When the (010) surface of PdAu6In2 (C2/m) (8.2 Å film) is calculated with HSEsol (remark: doubtful), the electronic DOS in a window of about ±0.2 eV centered on the Fermi energy is 0.238 states/eV per atom.